Formula  Symmetry  System  Theory  Remark  Result
bare β-Ga2O3(010)  -  ligand transfer O* + COF2 → O-COF* + F*, which hands F to a top Ga atom (originally bonded to 3 O), 1.37 nm² cell  r²SCAN+rVV10  the surface is metastable, as it has a lower form  new fluorine–gallium bond length in the product 1.86 Å; new carbon–oxygen bond length in the product 1.26 Å
reaction Ir(C2H4)2(acac)* + O* → Ir(CH3C(O)CC(CH3)O)(C2H4)2* + OH* on Ir(111) precovered with 7.4 O per nm²  -  1.61 nm² cell, acac: acetylacetonate  r²SCAN+rVV10//rev-vdW-DF2  the same calculation in rev-vdW-DF2 missed its lab check on clean surfaces' barriers  ΔE‡ from the separately adsorbed reactants 1.41 eV
interstitial oxygen near the interface between amorphous HfO<sub>2</sub> and the underlying amorphous Al<sub>2</sub>O<sub>3</sub>  -  within amorphous Al<sub>2</sub>O<sub>3</sub>, 1.5 Å off interface 1, attached to 2 O in charge state q = +2, to 2 Al and 1 Hf in charge state q = -2  r2SCAN  one site in one model; not converged with the cell's size; the same calculation in HSE06 missed its lab check  E(0/-2) − E<sub>V</sub>, with E<sub>V</sub> of amorphous HfO<sub>2</sub> 1.15 eV
hydrolytic cleavage of the Si-O bond in aqueous Si(CH<sub>3</sub>)(OH)<sub>2</sub>-OSiH<sub>3</sub> (a cluster representing a low-k OSG dielectric)  -  1 extra explicit H2O, pure water, direct path, no adduct  r²SCAN-D4/SMD//B3LYP-D4  this method missed its lab check; the change with temperature is unreliable  log10 of the pseudo-first-order Eyring rate constant per bond in s⁻¹ at 80 °C in pure water -5.6; log10 of the pseudo-first-order Eyring rate constant per bond in s⁻¹ at 160 °C in pure water -3.7
α-Al<sub>2</sub>O<sub>3</sub>  R-3c  Ca<sub>Al</sub>-V<sub>O</sub>, charge +2, spin 1/2, about C1 symmetry, nucleus: O with 3 Al at 1.84 to 1.91 Å and 1 Ca at 2.33 Å, 2.67 Å from the atom with the most spin  HSE06  -  p-projected spin magnetization within the atom's PAW sphere 0.021 electrons
amorphous ternary oxide containing indium and gallium in a mole ratio of 2 to 1  -  In atom (neighbours O at 2.13, 2.13, 2.15, 2.33 and 2.46 Å; nearest metal Ga at 2.93 Å; 1.96 Å from the defect) with the most spin in its sphere at an O vacancy (charge +1; the missing O was bonded to 2 In and 1 Ga; nearest metals In at 2.0 Å, Ga at 2.0 Å, In at 2.0 Å, In at 3.5 Å and In at 3.9 Å)  LAK on r²SCAN geometries  a learned potential made the glass; the structure isn't a minimum in HSE06; it may ionize in a larger cell; this form is never the stable one in HSE06  s-projected atomic spin population (PAW sphere) 0.069 electrons; p-projected spin density integrated over the atomic PAW sphere 0.047 electrons; l = 2 spin population in the atom's PAW augmentation sphere 0.007 electrons
Mo  Im-3m  Mn_Mo–Mn_Mo defect pair, supercell, N<sub>sites</sub> = 108  RPBE on rescaled r²SCAN geometries  the same calculation in r2SCAN missed its lab check on indium's pairs in Cu and Ag; the functionals find different magnetic states  E<sub>bind</sub> for the most energetically favourable geometry found (positive if bound) 0.079 eV
CdTe  -  V<sub>Cd</sub>, most stable configuration of each charge state  DD-r²SCAN  not checked against measurements  minimum principal component of the elastic dipole tensor for q = 0 (positive = expansive) -5.1 eV; second-largest principal component of the elastic dipole tensor for charge state 0 (positive if the defect expands the lattice) -1.3 eV; largest principal value of the elastic dipole tensor in charge state 0 (positive for lattice expansion) 0.4 eV
a free-standing (100) film of 6 cation layers cut from cubic (fluorite, Fm-3m) CeO2  -  with 1 × (O added as a peroxide) on each face per 29 Å² cell  HSE06 on r²SCAN+rVV10 geometries  not checked against measurements; the k-mesh can miss a band edge  ionization energy averaged over both surfaces 7.65 eV; χ (mean of both faces) 5.16 eV; calculated band gap E<sub>g</sub> (counting any surface states) 2.50 eV
ζ-Nb<sub>2</sub>O<sub>5</sub>  -  Fe<sub>i</sub>  DD-RSH-CAM  a lower state may be missing; less sure for a partly filled d or f shell; a charge may not be stable; this method missed its lab check  charge-state transition level (2+/1+) referenced to the VBM 4.28 eV; charge-state transition level (2+/1+) under the CBM 0.53 eV; charge-state transition level (1+/0) referenced to the VBM 4.49 eV; charge-state transition level (1+/0) under the CBM 0.33 eV
amorphous In-Ga oxide (In:Ga = 1:2)  -  O vacancy holding one H (charge 0; as H on metal; the missing O was bonded to 4 Ga; nearest metals Ga at 1.7 Å, Ga at 2.0 Å, Ga at 2.1 Å, Ga at 2.1 Å and Ga at 3.3 Å)  LAK on r²SCAN geometries  not checked against measurements; a learned potential made the glass; this form is never the stable one in HSE06  root-mean-square width of the entire electron spin resonance spectrum arising from indium, gallium and hydrogen hyperfine interactions 72.2 mT; standard deviation of the complete electron paramagnetic resonance line shape from hyperfine coupling to all indium, gallium and hydrogen nuclei but the single largest contributor 34.8 mT; normalized participation ratio of the spin density (~180-atom cell) 0.041
Mo diffusion along the Σ7 (21-30)[0001] symmetric tilt grain boundary in hcp Ru  -  -  RPBE  the same calculation in r2SCAN missed its lab check; may depend on the cell's width  Mo interstitial(cy) migration barrier along [0001] 1.17 eV; Mo interstitial(cy) migration barrier along [4-510] 3.47 eV
bare, unpassivated (100) MgO  -  O atom (in C5HF6O2; bonded to C, and to Mg of the surface; accepting an H bond from O; one of 2 alike) of reacted hexafluoroacetylacetone (enol) (split into C5HF6O2 (on Mg) and H (on O)), θ = 0.71 nm⁻²  r²SCAN ΔSCF on r²SCAN+rVV10 geometries  its lab check passed, but had no case like this; other products may be lower; less sure, as electrons probably drifted into a level that the hole pulls down  O 1s binding energy (referenced to the vacuum level of the adsorbate-free surface, calibrated to one measured line) 536.42 eV; oxygen 1s core-electron binding energy shift (ΔCEBE) from the same level in the substrate 2.55 eV; final-state (screening) contribution to the O 1s binding energy shift from the substrate line 0.01 eV
tetragonal PbTiO3  P4mm  As on O's site, on the 1b site with 1 Ti neighbours at a mean 1.76 Å  r²SCAN with HSE06 band edges  this method missed its lab check  maximum stable charge state 7 e
Sc–O bond cleavage in ScF<sub>2</sub>(H<sub>2</sub>O)-OSc(OH)<sub>2</sub>(H<sub>2</sub>O) (a cluster model of Sc<sub>2</sub>O<sub>3</sub>) by F⁻ in aqueous solution  -  3 additional explicit water molecules, 1 M etchant, pathway in which the metal first binds the incoming group  r²SCAN-D4/SMD//B3LYP-D4  this method missed its lab check; includes the metal's uptake of water; the metal may hold too few waters; forms with a further bridge, which can be much lower, were left out  ΔG of the product complex vs. separated reactants (25 °C) -76.7 kJ/mol
clean Rh(111) surface  -  band of the C-H stretch of CH3 bonded to two Rh (the higher in wavenumber of 2 such; one mode per cell) at the reacting site after the step AlMe3 → AlMe2* + Me*, cell area 1.0 nm²  PBEsol  the product may have lower forms  bond length averaged over the stretching bonds 1.107 Å
amorphous WO<sub>3</sub> network  -  reaction W-O + H2 → W-H + H-O of one molecule with one W-O bond, at one 1.7 Å bond picked for a low product, with the attacked W bonded to 4 O, and the leaving O to 1 W, with the molecule beside it, before it reacts  r²SCAN+rVV10  a learned potential made the glass; its cells are open ones, with large voids  r(W_attacked–O_leaving) 1.70 Å; W–H distance (attacked atom to the molecule's attacking atom) 2.64 Å; distance between the attacking H of the molecule and the transferred H 0.75 Å; r(leaving O···transferred H) 2.67 Å
amorphous ternary oxide containing gallium and zinc in a mole ratio of 1 to 2  -  O atom (bonded to 1 Ga and 2 Zn at 1.80 to 1.92 Å), non-defective cell, melt-quench realization 5  r2SCAN  such values missed their lab check; a learned potential made the glass  oxygen-17 quadrupolar coupling C_Q 4.44 MHz; quadrupole asymmetry parameter η 0.86
Ge_2Si≡Ge• near SiO<sub>2</sub> on relaxed Si<sub>0.25</sub>Ge<sub>0.75</sub>(001)  -  0.5 Å into the Si0.25Ge0.75 from interface 2, total charge -1, reaction: Ge-H + H in a bond of the channel → bare Ge + H2  r²SCAN + transition-state theory with a kT/h prefactor  one path at one site in one model; the bonds that change differ from those named; the products have a lower arrangement; the same calculation in HSE06 missed its lab check  base-10 logarithm of the reverse rate constant (s⁻¹) including zero-point energy at 125 °C 9.9; base-10 logarithm of the reverse rate constant (s⁻¹) including zero-point energy at 400 °C 11.3
AlN  -  Ca<sub>Al</sub>-Ge<sub>Al</sub>, charge +1, spin 1/2, about C1 symmetry, nucleus: Al with 4 N at 1.86 to 1.90 Å, 1.9 Å from the atom with the most spin, the lower in isotropic coupling's size of 2 such  DD-PBE0 on HSE06 geometries  the isotropic part lacks core polarization  a<sub>iso</sub>(²⁷Al) -27.3 MHz; ²⁷Al anisotropic hyperfine constant b (A∥ = a + 2b) 0.81 MHz
bare C54-TiSi2(001)  -  C atom (in C6H18HfN3; bonded to 3 H and N; C-N 1.47 Å; one of 5 alike) of reacted HfCp(NMe2)3 (split into C6H18HfN3 (on Si and Ti) and C5H5 (on Ti)), coverage 0.64 per nm²  r²SCAN ΔSCF on r²SCAN+rVV10 geometries  not checked against measurements; the thin slab distorts; the surface is metastable, as it has a lower form; other products may be lower  E<sub>B</sub>(C 1s) + Φ(adsorbate-free surface) − E<sub>B</sub>(C 1s, C bonded to 3 H and N in gas-phase HfCp(NMe2)3) -1.42 eV; initial-state part of the C 1s shift (relative to C bonded to 3 H and N in gaseous HfCp(NMe2)3, after adding the adsorbate-free surface's work function) 0.64 eV; final-state (screening) part of the C 1s shift (relative to C bonded to 3 H and N in gaseous HfCp(NMe2)3, after adding the adsorbate-free surface's work function) -2.06 eV
adsorbed Sn monomer at a type-B step (triangular microfacet) on Ag(111)  -  -  RPBE  the same calculation in r2SCAN+rVV10 missed its lab check on metal adatoms; the adatom is metastable, as it's lower once it enters or rearranges the surface  adsorption energy at the step foot, relative to the free atom (negative = bound) -2.976 eV
polar orthorhombic HfO<sub>2</sub>  Pca2<sub>1</sub>  N<sub>O</sub>-H<sub>i</sub>, charge -1, spin 1/2, on the O site with 3 Hf at a mean 2.10 Å, about C1 symmetry, nucleus: Hf with 7 O at 2.06 to 2.22 Å, 3.54 Å from the atom with the most spin  r²SCAN on HSE06 geometries  hardly checked against measurements for such a metal; this charge is never the stable one; the electron may be partly the host's own; the orbital term is left out, and may be large; the isotropic part lacks core polarization  ¹⁷⁷Hf isotropic hyperfine parameter a<sub>iso</sub> 26.7 MHz; ¹⁷⁷Hf dipolar HFC A<sub>dip</sub> (A∥ = A<sub>iso</sub> + 2A_dip) -0.90 MHz
TiO<sub>2</sub> in the rutile structure with La on 2 of the Ti sites and 1 O site left vacant in 8 formula units  -  minimum-energy arrangement among those tried, (110) film, biaxial in-plane strain = +2%, P1, ideal rutile coordinate system with a ≤ b  LDA  the same calculation in r2SCAN+rVV10 missed its lab check; the rutile cell is partly reconstructed; for one orientation of the dopants; r2SCAN+rVV10 missed a lab check of how strain shifts anatase's soft mode; undoped rutile TiO2 comes out much too soft  soft-mode frequency (E ∥ a) 210 cm^-1; Δε<sub>soft</sub>/ε<sub>ion</sub> along a 0.09
4H-SiC  P6<sub>3</sub>mc  Ru<sub>i</sub>, net magnetization 1 μB (q = +1), 0 μB (q = 0), metastable geometry for q = +1  DD-r²SCAN  one charge is never the lowest (negative U)  mass-weighted displacement ΔQ between charge states +1 and 0 1.12 amu^½ Å; max. atomic displacement, +1/0 0.08 Å
polar o-HfO<sub>2</sub> with 12.5% of the cations replaced by Ho and 3.12% of the O sites left vacant as compensation  -  stress-free, one Hf<sub>28</sub>Ho<sub>4</sub>O<sub>62</sub> SQS, monodomain, 1 = long axis, 3 = polarization direction with fluorite as the nonpolar reference  r²SCAN+rVV10  not checked against measurements  d<sub>33</sub> -1.2 pm/V; d<sub>31</sub> 2.3 pm/V; d<sub>32</sub> -3.3 pm/V; d<sub>15</sub> 4.5 pm/V; d<sub>24</sub> 8.3 pm/V; d<sub>33</sub>,f of a substrate-clamped film along the c axis -1.62 pm/V
ZnO  -  Na<sub>Zn</sub>, charge -1, C3v symmetry, atom: the defect's Na, with 4 O as neighbours  r2SCAN  -  largest wavenumber from the one-atom partial Hessian (rest of the lattice frozen) 291 cm^-1; second-highest vibrational wavenumber from the single-atom partial Hessian (all other atoms frozen) 290 cm^-1; Einstein-oscillator wavenumber ν̃_E for one atom vibrating along its axis of smallest force constant in an otherwise rigid lattice 275 cm^-1
H-containing amorphous SiOCN (11 at.% H, simulated as Si<sub>40</sub>O<sub>40</sub>N<sub>18</sub>C<sub>10</sub>H<sub>14</sub>)  -  reaction Si-O + HCl → Si-Cl + H-O of one molecule with one Si-O bond, representative scissile bond of 1.62 Å, attacked Si center bearing 3 O and 1 N, departing O 2-fold coordinated by Si with a bond angle of 120°  rev-vdW-DF2 on r²SCAN+rVV10 geometries  not checked against measurements; the glass is a bond-switching model  insertion energy of the intact molecule from the gas phase to a site beside the bond in the empty glass -0.14 eV
amorphous mixed oxide of indium, gallium and zinc in the atomic proportions 3:1:2  -  Zn atom (bonded to 4 O; 3.32 Å from the defect) at an O vacancy with one H 2.1 Å away (charge -1; as H on metal; the missing O was bonded to 3 In; the metals nearest to the vacant site are In at 1.8 Å, In at 2.1 Å, In at 2.5 Å, In at 3.7 Å and In at 3.7 Å)  r2SCAN  such values missed their lab check; a learned potential made the glass; the structure isn't a minimum in HSE06; it may ionize in a larger cell; metals trap two of the electrons, and in HSE06 such forms are almost never as stable as charge +1  ⁶⁷Zn NQCC (C_Q) 24.7 MHz; quadrupole asymmetry parameter η 0.44
reaction Ni(CH2CHCH2)(Cp)* → Ni(Cp)* + CH2CHCH2* on Ni-terminated δ-Ni2Si(100) (axes b < a < c) precovered with 3.8 Cl per nm²  -  surface cell area 1.05 nm²  harmonic transition-state theory on r²SCAN+rVV10//rev-vdW-DF2  the same calculation in rev-vdW-DF2 missed its lab check on clean surfaces' barriers; the barrier may be too high, as the path starts above the reactants' lowest state; the layer rearranges into a higher form than its reference, and a lower one may exist; may be too fast, as any rise to the separated fragments isn't counted  common logarithm of the reaction probability per surface collision from the gas phase at 300 °C, layer blocking not included 0.0
amorphous mixed oxide of indium, gallium and zinc in the atomic proportions 5:1:3  -  In atom (bonded to 5 O at 2.05 to 2.38 Å), non-defective cell, melt-quench realization 5  r2SCAN  such values missed their lab check, which had only other elements; a learned potential made the glass; the sign means little, as η is near 1  ¹¹⁵In NQCC (C_Q) -248 MHz; quadrupole asymmetry parameter η 0.99
[Pb(C<sub>6</sub>H<sub>4</sub>O<sub>2</sub>)<sub>2</sub>]²⁻ anion in water  -  distorted seesaw, singlet, ligand bound by 4 phenolic O; ligand, in any protonation state: catecholate  B3LYP-D4/C-PCM with no outer waters  -  vibrational zero-point energy 446.7 kJ/mol; coordination number of Pb 4